Calculated properties

- ordered W<sub>0.5</sub>Mo<sub>0.5</sub>Se<sub>2</sub>, ultrathin sheet, +1% biaxial strain in its plane: Stillinger-Weber (force field) (remark: without LO-TO splitting) maximum zone-center phonon frequency (no LO-TO splitting) 392 cm⁻¹
- rhombohedral InGaTe<sub>3</sub> (R32, no. 155): r2SCAN+D3(BJ)-ATM cell volume per atom 30 Å³ per atom
- rhombohedral BiSb (R3m, no. 160), +1.5% uniaxial strain along [0001]: MACE-MPA-0 (machine-learned potential) (remark: doubtful: it relaxed to a cell whose proportions differ from the given one's by over 8%) lowest ω<sub>opt</sub>(Γ) (< 0 if imaginary) 105.5 cm⁻¹
- Sn2Ge5Si (C2): LDA calculated band gap E<sub>g</sub> 0.0 eV
- tetragonal HfWO<sub>5</sub> (I4mm, no. 107): r2SCAN (remark: doubtful: it includes the strain energy of another functional's geometry) formation energy from the elements -2.8 eV per atom
- orthorhombic Pb<sub>2</sub>SnTiO<sub>6</sub> (Pmm2, no. 25): LAK (remark: doubtful) m<sub>h</sub>* (harmonic average over directions) 0.726 m_0
- orthorhombic TiGeSi<sub>2</sub>O<sub>8</sub> (Imm2, no. 44): PBEsol cell volume per atom 9 Å³ per atom
- ordered W<sub>0.5</sub>Mo<sub>0.5</sub>Te<sub>2</sub>, ultrathin sheet, +3% uniaxial strain along a shortest lattice vector: HSE03 (remark: doubtful: the k-points may have missed a band edge, or a crossing of bands) electron affinity χ 3.8 eV
- monoclinic ordered Zr<sub>0.25</sub>Ti<sub>0.75</sub>GeSi (C2, no. 5), -1% uniaxial strain along [001]: PBE cell volume per atom 16 Å³ per atom
- PbCdS2 (P3m1): PBEsol m<sub>h</sub>* (harmonic average over directions) 0.765 m_0
- monoclinic ordered Sn<sub>0.5</sub>Si<sub>0.5</sub>O<sub>2</sub> (P2<sub>1</sub>/c, no. 14), +1.2% biaxial strain in the (001) plane: r2SCAN longest O–neighbour distance in the first coordination sphere 2.089 Å, lattice strain perpendicular to the (001) planes -0.731 %
- rhombohedral Al<sub>4</sub>C<sub>2</sub>Ge (R3m, no. 160): PBE calculated density 3.325 g cm⁻³, average nearest-neighbor distance ⟨d<sub>NN</sub>⟩ 2.138 Å, lattice parameter along the a axis 3.230 Å, lattice constant c 33.92 Å, ⟨d⟩ from the Ge site to its 4 NNs 2.885 Å